DFT results

1. In5AlBi6 (P-4m2): LDA (remark: without LO-TO splitting) highest-frequency Γ mode without LO–TO splitting 187 cm^-1